Relaxed structures from a DFT study of atomic C adsorbed on Al-terminated Al3Ti(110) precovered with 10.7 C per nm²

They can include metastable forms and reference structures, such as a clean host or a free molecule. Learned potentials proposed many of the starting structures, and made any amorphous part.

A slab (Al66C16Ti18), relaxed in rev-vdW-DF2 with the first 48 atoms held:
100
Lattice="10.842 0 0 -2.7105 12.9145 0 0 0 22.5" pbc="T T F"
Al 1.355 2.152 6
Al 4.066 2.152 6
Al 6.776 2.152 6
Al 9.487 2.152 6
Al -1.355 6.457 6
Al 1.355 6.457 6
Al 4.066 6.457 6
Al 6.776 6.457 6
Al -1.355 10.762 6
Al 1.355 10.762 6
Al 4.066 10.762 6
Al 6.776 10.762 6
Al 0 0 7.355
Ti 2.711 0 7.355
Al 5.421 0 7.355
Ti 8.132 0 7.355
Ti 0 4.305 7.355
Al 2.71 4.305 7.355
Ti 5.421 4.305 7.355
Al 8.132 4.305 7.355
Al 0 8.61 7.355
Ti 2.711 8.61 7.355
Al 5.421 8.61 7.355
Ti 8.131 8.61 7.355
Al 1.355 2.152 8.71
Al 4.066 2.152 8.71
Al 6.776 2.152 8.71
Al 9.487 2.152 8.71
Al -1.355 6.457 8.71
Al 1.355 6.457 8.71
Al 4.066 6.457 8.71
Al 6.776 6.457 8.71
Al -1.355 10.762 8.71
Al 1.355 10.762 8.71
Al 4.066 10.762 8.71
Al 6.776 10.762 8.71
Ti 0 0 10.066
Al 2.711 0 10.066
Ti 5.421 0 10.066
Al 8.132 0 10.066
Al 0 4.305 10.066
Ti 2.71 4.305 10.066
Al 5.421 4.305 10.066
Ti 8.132 4.305 10.066
Ti 0 8.61 10.066
Al 2.711 8.61 10.066
Ti 5.421 8.61 10.066
Al 8.131 8.61 10.066
Al 6.645 2.05 11.283
Al 1.298 2.13 11.31
Al -1.363 10.717 11.338
Al 1.294 10.79 11.321
Al 4.019 10.76 11.312
Al 3.988 2.131 11.431
Al 9.379 2.259 11.412
Al 6.722 6.475 11.431
Al 6.724 10.794 11.383
Al 1.349 6.494 11.498
Al 4.037 6.535 11.478
C 9.475 4.41 11.573
Al -1.376 6.638 11.615
Al 10.426 0.202 12.711
Ti 5.683 4.115 12.728
Ti -0.417 12.69 12.81
Al 2.303 12.853 12.846
Ti 0.263 4.121 12.877
Al 5.401 8.547 12.898
Ti 2.812 8.959 12.862
Ti 5.107 12.553 12.946
Al 2.889 4.457 13.049
Al -0.095 8.697 13.066
C 8.929 1.418 13.198
Ti 8.12 9.289 13.156
C 3.53 1.27 13.264
Al 8.37 4.446 13.331
C 1.326 5.723 13.444
C 6.791 5.682 13.37
C 4.061 10.537 13.367
C 6.89 11.394 13.383
C 3.952 7.274 13.469
C -1.006 10.586 13.53
C -1.474 7.35 13.594
Al 7.313 2.117 13.948
Al 1.942 2.119 14.047
C 4.438 4.08 14.315
C 1.449 8.848 14.287
C 0.718 0.633 14.427
C 6.187 0.606 14.42
Al 5.044 5.967 14.443
Al 7.627 7.064 14.439
Al 0.928 10.719 14.409
Al 4.756 2.126 14.478
Al 2.239 7.076 14.514
C 6.659 8.73 14.483
Al 10.138 2.149 14.57
C 9.896 4.115 14.575
Al -0.354 6.014 14.586
Al -2.338 11.622 14.613
Al 5.707 10.42 14.71
Al 3.331 11.641 15.092

A slab (Al66C16Ti18), relaxed in rev-vdW-DF2 with the first 48 atoms held:
100
Lattice="10.842 0 0 -2.7105 12.9145 0 0 0 22.5" pbc="T T F"
Al 1.355 2.152 6
Al 4.066 2.152 6
Al 6.776 2.152 6
Al 9.487 2.152 6
Al -1.355 6.457 6
Al 1.355 6.457 6
Al 4.066 6.457 6
Al 6.776 6.457 6
Al -1.355 10.762 6
Al 1.355 10.762 6
Al 4.066 10.762 6
Al 6.776 10.762 6
Al 0 0 7.355
Ti 2.711 0 7.355
Al 5.421 0 7.355
Ti 8.132 0 7.355
Ti 0 4.305 7.355
Al 2.71 4.305 7.355
Ti 5.421 4.305 7.355
Al 8.132 4.305 7.355
Al 0 8.61 7.355
Ti 2.711 8.61 7.355
Al 5.421 8.61 7.355
Ti 8.131 8.61 7.355
Al 1.355 2.152 8.71
Al 4.066 2.152 8.71
Al 6.776 2.152 8.71
Al 9.487 2.152 8.71
Al -1.355 6.457 8.71
Al 1.355 6.457 8.71
Al 4.066 6.457 8.71
Al 6.776 6.457 8.71
Al -1.355 10.762 8.71
Al 1.355 10.762 8.71
Al 4.066 10.762 8.71
Al 6.776 10.762 8.71
Ti 0 0 10.066
Al 2.711 0 10.066
Ti 5.421 0 10.066
Al 8.132 0 10.066
Al 0 4.305 10.066
Ti 2.71 4.305 10.066
Al 5.421 4.305 10.066
Ti 8.132 4.305 10.066
Ti 0 8.61 10.066
Al 2.711 8.61 10.066
Ti 5.421 8.61 10.066
Al 8.131 8.61 10.066
Al -1.468 10.747 11.304
Al 1.239 10.801 11.339
Al 4.005 2.088 11.439
Al 1.3 2.204 11.401
Al 9.504 2.278 11.364
Al 6.644 6.477 11.426
Al 6.612 10.74 11.354
Al 3.929 10.794 11.381
Al 6.787 2.004 11.481
Al 3.969 6.473 11.456
Al 9.412 6.62 11.543
C 9.481 4.428 11.598
Al 1.301 6.413 11.552
Al 7.477 12.894 12.538
C 8.55 1.206 12.744
Ti 5.46 4.127 12.69
Al -0.25 8.856 12.791
Ti 2.643 8.864 12.838
Ti -0.56 12.714 12.798
Al 5.274 8.595 12.883
Al 2.233 12.855 12.869
Al 2.674 4.362 13.04
Al 8.11 4.452 13.068
Ti -0.061 4.103 13.214
Ti 7.933 9.384 13.243
C 3.427 1.227 13.335
C 6.624 5.672 13.362
C 3.872 7.279 13.365
C 9.195 7.473 13.407
C 3.902 10.44 13.402
Ti 4.933 12.418 13.41
C 6.758 11.248 13.456
C 1.21 5.641 13.634
C -1.05 10.605 13.561
Al 7.402 2.184 14.136
C 0.577 0.525 14.214
Al 1.808 2.067 14.172
C 4.277 4.065 14.286
C 1.161 8.534 14.304
Al 9.939 1.775 14.351
C 9.126 3.495 14.438
Al -0.106 6.9 14.41
Al 7.554 7.024 14.357
C 6.116 0.634 14.533
Al 4.705 2.134 14.478
Al 4.923 5.974 14.452
C 6.515 8.633 14.525
Al 0.831 10.527 14.476
Al 2.4 6.948 14.617
Al -2.418 11.576 14.634
Al 5.558 10.293 14.855
Al 3.111 11.602 15.218

A slab (Al66C16Ti18), relaxed in rev-vdW-DF2 with the first 48 atoms held:
100
Lattice="10.842 0 0 -2.7105 12.9145 0 0 0 22.5" pbc="T T F"
Al 1.355 2.152 6
Al 4.066 2.152 6
Al 6.776 2.152 6
Al 9.487 2.152 6
Al -1.355 6.457 6
Al 1.355 6.457 6
Al 4.066 6.457 6
Al 6.776 6.457 6
Al -1.355 10.762 6
Al 1.355 10.762 6
Al 4.066 10.762 6
Al 6.776 10.762 6
Al 0 0 7.355
Ti 2.711 0 7.355
Al 5.421 0 7.355
Ti 8.132 0 7.355
Ti 0 4.305 7.355
Al 2.71 4.305 7.355
Ti 5.421 4.305 7.355
Al 8.132 4.305 7.355
Al 0 8.61 7.355
Ti 2.711 8.61 7.355
Al 5.421 8.61 7.355
Ti 8.131 8.61 7.355
Al 1.355 2.152 8.71
Al 4.066 2.152 8.71
Al 6.776 2.152 8.71
Al 9.487 2.152 8.71
Al -1.355 6.457 8.71
Al 1.355 6.457 8.71
Al 4.066 6.457 8.71
Al 6.776 6.457 8.71
Al -1.355 10.762 8.71
Al 1.355 10.762 8.71
Al 4.066 10.762 8.71
Al 6.776 10.762 8.71
Ti 0 0 10.066
Al 2.711 0 10.066
Ti 5.421 0 10.066
Al 8.132 0 10.066
Al 0 4.305 10.066
Ti 2.71 4.305 10.066
Al 5.421 4.305 10.066
Ti 8.132 4.305 10.066
Ti 0 8.61 10.066
Al 2.711 8.61 10.066
Ti 5.421 8.61 10.066
Al 8.131 8.61 10.066
Al 6.633 2.077 11.281
Al 4.021 2.251 11.318
Al 4.06 10.726 11.335
Al -1.396 10.804 11.277
Al 1.393 6.333 11.379
Al 6.7 6.507 11.414
Al 6.766 10.775 11.385
Al 1.405 2.007 11.497
Al 9.405 2.157 11.496
Al 4.065 6.624 11.518
Al 1.254 10.721 11.462
C 9.45 4.325 11.586
Al 9.413 6.596 11.566
Al 4.711 0.084 12.586
Ti 5.685 4.171 12.684
Ti 4.875 12.785 12.777
Al 10.328 0.005 12.948
C 3.11 1.279 12.917
Ti 0.215 4.112 12.889
Al 2.822 4.442 12.876
Al 0.328 8.133 12.934
Al 5.465 8.728 12.883
Ti 2.848 9.214 13.223
C 8.857 1.36 13.334
Al 8.325 4.443 13.39
C 1.317 5.746 13.417
C 6.787 5.756 13.389
C 4.025 7.45 13.46
Ti 8.702 9.456 13.482
C 4.356 10.685 13.521
C 1.349 11.333 13.461
Ti -0.575 12.275 13.468
C -1.365 7.369 13.591
Al 7.177 2.174 13.977
Al 1.788 2.12 14.109
C 4.327 4.118 14.149
C 5.914 0.717 14.23
Al 4.468 2.152 14.22
C 6.908 9.004 14.198
Al 7.638 7.227 14.253
Al 5.007 5.992 14.394
Al 2.423 6.921 14.522
Al 6.14 10.768 14.499
C 9.877 4.149 14.613
Al -0.319 6.001 14.621
C 1.472 8.576 14.599
Al 2.983 11.708 14.592
C 0.577 0.7 14.673
Al 10.029 2.192 14.657
C -1.293 10.704 14.788
Al 0.543 10.193 14.856
Al 8.225 11.919 15.519

A slab (Al66C16Ti18), relaxed in rev-vdW-DF2 with the first 48 atoms held:
100
Lattice="10.842 0 0 -2.7105 12.9145 0 0 0 22.5" pbc="T T F"
Al 1.355 2.152 6
Al 4.066 2.152 6
Al 6.776 2.152 6
Al 9.487 2.152 6
Al -1.355 6.457 6
Al 1.355 6.457 6
Al 4.066 6.457 6
Al 6.776 6.457 6
Al -1.355 10.762 6
Al 1.355 10.762 6
Al 4.066 10.762 6
Al 6.776 10.762 6
Al 0 0 7.355
Ti 2.711 0 7.355
Al 5.421 0 7.355
Ti 8.132 0 7.355
Ti 0 4.305 7.355
Al 2.71 4.305 7.355
Ti 5.421 4.305 7.355
Al 8.132 4.305 7.355
Al 0 8.61 7.355
Ti 2.711 8.61 7.355
Al 5.421 8.61 7.355
Ti 8.131 8.61 7.355
Al 1.355 2.152 8.71
Al 4.066 2.152 8.71
Al 6.776 2.152 8.71
Al 9.487 2.152 8.71
Al -1.355 6.457 8.71
Al 1.355 6.457 8.71
Al 4.066 6.457 8.71
Al 6.776 6.457 8.71
Al -1.355 10.762 8.71
Al 1.355 10.762 8.71
Al 4.066 10.762 8.71
Al 6.776 10.762 8.71
Ti 0 0 10.066
Al 2.711 0 10.066
Ti 5.421 0 10.066
Al 8.132 0 10.066
Al 0 4.305 10.066
Ti 2.71 4.305 10.066
Al 5.421 4.305 10.066
Ti 8.132 4.305 10.066
Ti 0 8.61 10.066
Al 2.711 8.61 10.066
Ti 5.421 8.61 10.066
Al 8.131 8.61 10.066
Al 1.192 1.88 11.303
Al 6.669 2.072 11.273
Al -1.378 10.705 11.252
Al 4.094 10.777 11.339
Al 6.755 10.798 11.329
Al 3.955 2.295 11.422
Al 1.415 6.529 11.437
Al 1.376 10.809 11.398
Al 9.368 2.164 11.528
Al 6.775 6.549 11.455
Al -1.316 6.552 11.543
C 9.517 4.342 11.582
Al 4.116 6.758 11.597
C 2.298 3.123 12.298
Al 5.015 0.362 12.718
Ti 0.501 4.16 12.71
Ti 5.927 4.196 12.78
Ti 8.323 8.896 12.844
Ti 5.086 12.795 12.779
Al 7.794 12.867 12.845
Ti -0.327 12.391 12.891
Al 0.09 8.53 12.96
Al 5.431 8.789 13.048
Al 3.105 4.723 13.116
Ti 2.848 9.292 13.173
C -1.259 10.536 13.291
C 9.111 1.313 13.393
Al 8.597 4.532 13.441
C 1.463 5.826 13.391
C 6.957 5.784 13.395
C 1.481 11.577 13.43
C 4.521 10.69 13.53
C -1.343 7.214 13.56
C 4.032 7.476 13.626
Al 2.471 1.969 13.998
Al 7.461 2.192 13.95
C 1.037 0.65 14.225
C 4.619 4.241 14.283
C 6.972 8.901 14.277
C 6.191 0.756 14.363
Al 6.495 10.789 14.367
Al -0.382 2.139 14.507
C -0.619 4.07 14.549
Al 5.228 6.114 14.478
Al 2.297 7.156 14.545
C 1.367 8.866 14.473
Al -0.148 5.973 14.591
Al 7.765 7.131 14.613
Al 3.166 11.735 14.566
Al 4.824 2.267 14.675
Al 0.351 10.497 14.753
Al -1.949 11.731 15.118

A slab (Al66C16Ti18), relaxed in rev-vdW-DF2 with the first 48 atoms held:
100
Lattice="10.842 0 0 -2.7105 12.9145 0 0 0 22.5" pbc="T T F"
Al 1.355 2.152 6
Al 4.066 2.152 6
Al 6.776 2.152 6
Al 9.487 2.152 6
Al -1.355 6.457 6
Al 1.355 6.457 6
Al 4.066 6.457 6
Al 6.776 6.457 6
Al -1.355 10.762 6
Al 1.355 10.762 6
Al 4.066 10.762 6
Al 6.776 10.762 6
Al 0 0 7.355
Ti 2.711 0 7.355
Al 5.421 0 7.355
Ti 8.132 0 7.355
Ti 0 4.305 7.355
Al 2.71 4.305 7.355
Ti 5.421 4.305 7.355
Al 8.132 4.305 7.355
Al 0 8.61 7.355
Ti 2.711 8.61 7.355
Al 5.421 8.61 7.355
Ti 8.131 8.61 7.355
Al 1.355 2.152 8.71
Al 4.066 2.152 8.71
Al 6.776 2.152 8.71
Al 9.487 2.152 8.71
Al -1.355 6.457 8.71
Al 1.355 6.457 8.71
Al 4.066 6.457 8.71
Al 6.776 6.457 8.71
Al -1.355 10.762 8.71
Al 1.355 10.762 8.71
Al 4.066 10.762 8.71
Al 6.776 10.762 8.71
Ti 0 0 10.066
Al 2.711 0 10.066
Ti 5.421 0 10.066
Al 8.132 0 10.066
Al 0 4.305 10.066
Ti 2.71 4.305 10.066
Al 5.421 4.305 10.066
Ti 8.132 4.305 10.066
Ti 0 8.61 10.066
Al 2.711 8.61 10.066
Ti 5.421 8.61 10.066
Al 8.131 8.61 10.066
Al 6.633 2.077 11.281
Al 4.021 2.251 11.318
Al 4.06 10.726 11.335
Al -1.397 10.804 11.277
Al 1.393 6.333 11.38
Al 6.7 6.507 11.414
Al 6.766 10.775 11.385
Al 1.405 2.006 11.497
Al 9.405 2.157 11.496
Al 4.065 6.624 11.518
Al 1.253 10.721 11.462
C 9.45 4.325 11.586
Al 9.413 6.596 11.566
Al 4.711 0.084 12.586
Ti 5.685 4.171 12.684
Ti 4.875 12.785 12.777
Al 10.328 0.004 12.948
C 3.11 1.279 12.917
Ti 0.215 4.112 12.889
Al 2.822 4.442 12.876
Al 0.327 8.134 12.934
Al 5.465 8.728 12.883
Ti 2.848 9.214 13.223
C 8.857 1.36 13.334
Al 8.325 4.443 13.39
C 1.317 5.745 13.417
C 6.787 5.756 13.389
C 4.025 7.45 13.46
Ti 8.701 9.456 13.483
C 4.356 10.685 13.521
C 1.349 11.333 13.461
Ti -0.575 12.274 13.469
C -1.365 7.369 13.591
Al 7.177 2.174 13.977
Al 1.788 2.12 14.109
C 4.328 4.118 14.149
C 5.914 0.717 14.23
Al 4.468 2.152 14.22
C 6.908 9.004 14.199
Al 7.638 7.227 14.253
Al 5.007 5.992 14.394
Al 2.423 6.921 14.522
Al 6.14 10.767 14.5
C 9.877 4.148 14.613
Al -0.319 6.001 14.62
C 1.472 8.576 14.598
Al 2.983 11.708 14.592
C 0.577 0.7 14.673
Al 10.029 2.192 14.657
C -1.293 10.704 14.788
Al 0.543 10.193 14.857
Al 8.224 11.919 15.519

A slab (Al66C16Ti18), relaxed in rev-vdW-DF2 with the first 48 atoms held:
100
Lattice="10.842 0 0 -2.7105 12.9145 0 0 0 22.5" pbc="T T F"
Al 1.355 2.152 6
Al 4.066 2.152 6
Al 6.776 2.152 6
Al 9.487 2.152 6
Al -1.355 6.457 6
Al 1.355 6.457 6
Al 4.066 6.457 6
Al 6.776 6.457 6
Al -1.355 10.762 6
Al 1.355 10.762 6
Al 4.066 10.762 6
Al 6.776 10.762 6
Al 0 0 7.355
Ti 2.711 0 7.355
Al 5.421 0 7.355
Ti 8.132 0 7.355
Ti 0 4.305 7.355
Al 2.71 4.305 7.355
Ti 5.421 4.305 7.355
Al 8.132 4.305 7.355
Al 0 8.61 7.355
Ti 2.711 8.61 7.355
Al 5.421 8.61 7.355
Ti 8.131 8.61 7.355
Al 1.355 2.152 8.71
Al 4.066 2.152 8.71
Al 6.776 2.152 8.71
Al 9.487 2.152 8.71
Al -1.355 6.457 8.71
Al 1.355 6.457 8.71
Al 4.066 6.457 8.71
Al 6.776 6.457 8.71
Al -1.355 10.762 8.71
Al 1.355 10.762 8.71
Al 4.066 10.762 8.71
Al 6.776 10.762 8.71
Ti 0 0 10.066
Al 2.711 0 10.066
Ti 5.421 0 10.066
Al 8.132 0 10.066
Al 0 4.305 10.066
Ti 2.71 4.305 10.066
Al 5.421 4.305 10.066
Ti 8.132 4.305 10.066
Ti 0 8.61 10.066
Al 2.711 8.61 10.066
Ti 5.421 8.61 10.066
Al 8.131 8.61 10.066
Al 6.666 2.055 11.284
Al 4.074 2.266 11.29
Al -1.437 10.791 11.343
Al 6.698 10.805 11.33
Al 4.017 10.729 11.356
Al 1.261 10.77 11.405
Al 1.455 2.028 11.483
Al 9.42 2.098 11.512
Al 1.336 6.427 11.46
Al 6.689 6.518 11.475
Al 9.419 6.502 11.498
C 9.447 4.25 11.587
Al 4.029 6.654 11.55
Al 4.798 0.092 12.587
Ti 5.709 4.156 12.704
C 3.184 1.312 12.843
Al 2.828 4.439 12.849
Ti 8.166 8.893 12.825
Ti 4.979 12.747 12.776
Ti 0.197 4.032 12.923
Al -0.072 8.47 12.905
Al 5.266 8.738 13.035
Al 7.697 12.838 12.962
Ti 2.626 9.321 13.263
Ti -0.456 12.397 13.348
C 8.962 1.304 13.383
Al 8.339 4.488 13.405
C 1.287 5.649 13.401
C 6.718 5.72 13.447
C -1.434 10.463 13.366
C 9.316 7.169 13.475
C 1.389 11.312 13.496
C 3.871 7.432 13.552
C 4.388 10.65 13.56
Al 7.268 2.151 13.959
Al 1.877 2.093 14.139
C 4.304 4.094 14.149
C 5.972 0.712 14.234
Al 4.525 2.137 14.23
C 6.814 8.831 14.264
Al 4.92 5.972 14.397
Al 2.185 7.004 14.436
Al 6.314 10.71 14.391
Al 7.596 7.077 14.536
C 1.147 8.629 14.525
C 0.742 0.547 14.603
C 9.88 4.079 14.637
Al -0.368 5.984 14.569
Al 3.049 11.712 14.589
Al 10.152 2.1 14.698
Al 0.184 10.28 14.808
Al -2.205 11.553 15.269

A slab (Al66C16Ti18), relaxed in rev-vdW-DF2 with the first 48 atoms held:
100
Lattice="10.842 0 0 -2.7105 12.9145 0 0 0 22.5" pbc="T T F"
Al 1.355 2.152 6
Al 4.066 2.152 6
Al 6.776 2.152 6
Al 9.487 2.152 6
Al -1.355 6.457 6
Al 1.355 6.457 6
Al 4.066 6.457 6
Al 6.776 6.457 6
Al -1.355 10.762 6
Al 1.355 10.762 6
Al 4.066 10.762 6
Al 6.776 10.762 6
Al 0 0 7.355
Ti 2.711 0 7.355
Al 5.421 0 7.355
Ti 8.132 0 7.355
Ti 0 4.305 7.355
Al 2.71 4.305 7.355
Ti 5.421 4.305 7.355
Al 8.132 4.305 7.355
Al 0 8.61 7.355
Ti 2.711 8.61 7.355
Al 5.421 8.61 7.355
Ti 8.131 8.61 7.355
Al 1.355 2.152 8.71
Al 4.066 2.152 8.71
Al 6.776 2.152 8.71
Al 9.487 2.152 8.71
Al -1.355 6.457 8.71
Al 1.355 6.457 8.71
Al 4.066 6.457 8.71
Al 6.776 6.457 8.71
Al -1.355 10.762 8.71
Al 1.355 10.762 8.71
Al 4.066 10.762 8.71
Al 6.776 10.762 8.71
Ti 0 0 10.066
Al 2.711 0 10.066
Ti 5.421 0 10.066
Al 8.132 0 10.066
Al 0 4.305 10.066
Ti 2.71 4.305 10.066
Al 5.421 4.305 10.066
Ti 8.132 4.305 10.066
Ti 0 8.61 10.066
Al 2.711 8.61 10.066
Ti 5.421 8.61 10.066
Al 8.131 8.61 10.066
Al 6.667 2.055 11.284
Al 4.074 2.267 11.289
Al -1.438 10.789 11.341
Al 6.697 10.804 11.329
Al 4.016 10.729 11.355
Al 1.26 10.771 11.404
Al 1.455 2.028 11.484
Al 9.42 2.098 11.513
Al 1.336 6.427 11.46
Al 6.689 6.517 11.475
Al 9.418 6.502 11.498
Al 4.029 6.654 11.55
C 9.447 4.25 11.587
Al 4.798 0.093 12.587
Ti 5.709 4.155 12.704
C 3.183 1.314 12.842
Al 2.827 4.438 12.85
Ti 8.164 8.893 12.825
Ti 4.977 12.746 12.776
Ti 0.196 4.032 12.924
Al -0.072 8.468 12.904
Al 5.266 8.737 13.034
Al 7.694 12.835 12.962
Ti 2.625 9.317 13.258
Ti -0.459 12.399 13.339
C 8.96 1.303 13.382
Al 8.337 4.485 13.404
C 1.287 5.648 13.402
C 6.718 5.719 13.447
C -1.438 10.464 13.365
C 9.315 7.169 13.476
C 1.386 11.314 13.493
C 3.869 7.431 13.551
C 4.385 10.648 13.558
Al 7.266 2.149 13.96
Al 1.878 2.092 14.142
C 4.304 4.095 14.149
C 5.969 0.711 14.236
Al 4.523 2.137 14.233
C 6.812 8.83 14.265
Al 4.92 5.973 14.396
Al 2.184 7.004 14.437
Al 6.312 10.709 14.39
Al 7.596 7.076 14.537
C 1.147 8.63 14.523
C 0.742 0.544 14.6
C 9.879 4.078 14.637
Al -0.369 5.982 14.569
Al 3.046 11.711 14.587
Al 10.151 2.099 14.696
Al 0.182 10.281 14.805
Al -2.203 11.55 15.267

A slab (Al66C16Ti18), relaxed in rev-vdW-DF2 with the first 48 atoms held:
100
Lattice="10.842 0 0 -2.7105 12.9145 0 0 0 22.5" pbc="T T F"
Al 1.355 2.152 6
Al 4.066 2.152 6
Al 6.776 2.152 6
Al 9.487 2.152 6
Al -1.355 6.457 6
Al 1.355 6.457 6
Al 4.066 6.457 6
Al 6.776 6.457 6
Al -1.355 10.762 6
Al 1.355 10.762 6
Al 4.066 10.762 6
Al 6.776 10.762 6
Al 0 0 7.355
Ti 2.711 0 7.355
Al 5.421 0 7.355
Ti 8.132 0 7.355
Ti 0 4.305 7.355
Al 2.71 4.305 7.355
Ti 5.421 4.305 7.355
Al 8.132 4.305 7.355
Al 0 8.61 7.355
Ti 2.711 8.61 7.355
Al 5.421 8.61 7.355
Ti 8.131 8.61 7.355
Al 1.355 2.152 8.71
Al 4.066 2.152 8.71
Al 6.776 2.152 8.71
Al 9.487 2.152 8.71
Al -1.355 6.457 8.71
Al 1.355 6.457 8.71
Al 4.066 6.457 8.71
Al 6.776 6.457 8.71
Al -1.355 10.762 8.71
Al 1.355 10.762 8.71
Al 4.066 10.762 8.71
Al 6.776 10.762 8.71
Ti 0 0 10.066
Al 2.711 0 10.066
Ti 5.421 0 10.066
Al 8.132 0 10.066
Al 0 4.305 10.066
Ti 2.71 4.305 10.066
Al 5.421 4.305 10.066
Ti 8.132 4.305 10.066
Ti 0 8.61 10.066
Al 2.711 8.61 10.066
Ti 5.421 8.61 10.066
Al 8.131 8.61 10.066
Al 6.667 2.055 11.284
Al 4.074 2.268 11.289
Al -1.438 10.787 11.341
Al 6.697 10.804 11.329
Al 4.016 10.729 11.355
Al 1.26 10.771 11.404
Al 1.455 2.029 11.485
Al 9.42 2.098 11.513
Al 1.336 6.427 11.46
Al 6.689 6.517 11.475
Al 9.418 6.501 11.498
Al 4.029 6.654 11.55
C 9.447 4.25 11.587
Al 4.798 0.094 12.587
Ti 5.709 4.155 12.704
C 3.183 1.314 12.842
Ti 8.164 8.892 12.825
Ti 4.977 12.745 12.775
Ti 0.196 4.032 12.924
Al 2.827 4.438 12.85
Al -0.072 8.469 12.904
Al 5.266 8.737 13.034
Al 7.694 12.835 12.963
Ti 2.625 9.316 13.257
Ti -0.46 12.399 13.335
C 8.96 1.302 13.382
Al 8.337 4.484 13.404
C 1.286 5.648 13.402
C 6.718 5.719 13.447
C -1.438 10.463 13.365
C 9.315 7.169 13.476
C 1.385 11.314 13.493
C 3.869 7.431 13.55
C 4.385 10.648 13.558
Al 7.266 2.149 13.96
Al 1.878 2.092 14.142
C 4.304 4.095 14.149
C 5.969 0.711 14.236
Al 4.522 2.137 14.234
C 6.812 8.83 14.265
Al 4.92 5.973 14.396
Al 2.183 7.004 14.438
Al 6.312 10.709 14.39
Al 7.596 7.076 14.537
C 1.148 8.631 14.522
C 0.742 0.543 14.6
C 9.879 4.077 14.637
Al -0.37 5.982 14.569
Al 3.045 11.71 14.586
Al 10.151 2.098 14.695
Al 0.182 10.282 14.804
Al -2.203 11.55 15.267

A slab (Al66C15Ti18), relaxed in rev-vdW-DF2 with the first 48 atoms held:
99
Lattice="10.842 0 0 -2.7105 12.9145 0 0 0 22.5" pbc="T T F"
Al 1.355 2.152 6
Al 4.066 2.152 6
Al 6.776 2.152 6
Al 9.487 2.152 6
Al -1.355 6.457 6
Al 1.355 6.457 6
Al 4.066 6.457 6
Al 6.776 6.457 6
Al -1.355 10.762 6
Al 1.355 10.762 6
Al 4.066 10.762 6
Al 6.776 10.762 6
Al 0 0 7.355
Ti 2.711 0 7.355
Al 5.421 0 7.355
Ti 8.132 0 7.355
Ti 0 4.305 7.355
Al 2.71 4.305 7.355
Ti 5.421 4.305 7.355
Al 8.132 4.305 7.355
Al 0 8.61 7.355
Ti 2.711 8.61 7.355
Al 5.421 8.61 7.355
Ti 8.131 8.61 7.355
Al 1.355 2.152 8.71
Al 4.066 2.152 8.71
Al 6.776 2.152 8.71
Al 9.487 2.152 8.71
Al -1.355 6.457 8.71
Al 1.355 6.457 8.71
Al 4.066 6.457 8.71
Al 6.776 6.457 8.71
Al -1.355 10.762 8.71
Al 1.355 10.762 8.71
Al 4.066 10.762 8.71
Al 6.776 10.762 8.71
Ti 0 0 10.066
Al 2.711 0 10.066
Ti 5.421 0 10.066
Al 8.132 0 10.066
Al 0 4.305 10.066
Ti 2.71 4.305 10.066
Al 5.421 4.305 10.066
Ti 8.132 4.305 10.066
Ti 0 8.61 10.066
Al 2.711 8.61 10.066
Ti 5.421 8.61 10.066
Al 8.131 8.61 10.066
Al -1.362 10.707 11.246
Al 1.174 1.931 11.287
Al 6.623 2.054 11.287
Al 1.349 10.784 11.316
Al 4.09 10.782 11.304
Al 6.77 10.784 11.324
Al 3.942 2.227 11.466
Al 9.341 2.199 11.525
Al 6.807 6.539 11.456
Al 1.427 6.569 11.459
C 9.524 4.384 11.582
Al -1.28 6.605 11.59
Al 4.14 6.696 11.552
C 2.306 3.105 12.348
Ti 0.513 4.195 12.716
Al 4.908 0.128 12.792
Ti 5.913 4.189 12.778
Ti -0.451 12.557 12.763
Ti 4.995 12.752 12.832
Al 7.712 12.889 12.813
Ti 8.364 8.957 12.877
Al 0.087 8.697 13.019
Al 5.491 8.734 12.997
Ti 2.953 9.116 12.974
Al 3.112 4.728 13.143
C -1.053 10.616 13.309
C 9.06 1.323 13.376
Al 8.598 4.513 13.431
C 6.993 5.77 13.395
C 1.476 5.854 13.395
C 4.407 10.663 13.438
C -1.305 7.303 13.604
C 4.075 7.407 13.585
Al 7.415 2.186 13.926
Al 2.447 1.981 14.08
C 0.999 0.654 14.179
C 6.183 0.685 14.289
C 4.631 4.223 14.287
C 6.971 8.927 14.277
C 1.52 8.992 14.333
Al 6.436 10.798 14.386
Al -0.426 2.15 14.489
C -0.617 4.087 14.539
Al 5.264 6.088 14.497
Al -0.133 5.998 14.603
Al 7.776 7.15 14.596
Al 2.309 7.202 14.567
Al 0.833 10.798 14.588
Al 4.823 2.229 14.678
Al 3.37 11.69 14.917
Al -1.872 11.677 14.997
